Crystal, Symmetry, Case, Functional, Result
ZnAl3, Pm-3m, (111) surface, RPBE, adsorption energy of atomic oxygen at the GGA-RPBE level -1.60 eV
Ni2RuPt4Ag2(0001) slab, P-3m1, slab: large, RPBE, "adsorption energy of atomic oxygen at the GGA-RPBE level 2.45 eV; OOH adsorption energy using the revised PBE functional of Hammer, Hansen and Nørskov 4.38 eV; ΔE(*O) − ΔE(*OOH) (GGA-RPBE) -1.93 eV"
Mn9Pd10Ge8(10-11) slab, R3, -, RPBE, adsorption energy of atomic oxygen at the GGA-RPBE level 0.40 eV
AgCu2AsTe4(112) slab, I-42m, -, RPBE, adsorption energy of atomic oxygen at the GGA-RPBE level 1.53 eV